First-principles data

a single Ni adatom on Cu(100) was studied in transition-state theory on r2SCAN+rVV10 (remark: this method missed its lab check on barriers; the prefactor is assumed, and may be tenfold off), where its exchange rate per path with a surface atom at 25 °C equals 0.045 s⁻¹, its exchange rate per path with a surface atom at 100 °C equals 28 s⁻¹, its exchange rate per path with a surface atom at 250 °C equals 43000 s⁻¹ and its exchange rate per path with a surface atom at 400 °C equals 2.5e+06 s⁻¹.

a single Mo adatom on the Mo(211) surface was studied in transition-state theory on RPBE with r2SCAN+rVV10's prefactor (remark: the same calculation in r2SCAN+rVV10 missed its lab check on barriers; the prefactor is assumed, and may be tenfold off), where its exchange rate per path with a surface atom at 25 °C equals 6.9e-07 s⁻¹, its exchange rate per path with a surface atom at 100 °C equals 0.0038 s⁻¹, its exchange rate per path with a surface atom at 250 °C equals 71 s⁻¹ and its exchange rate per path with a surface atom at 400 °C equals 17000 s⁻¹.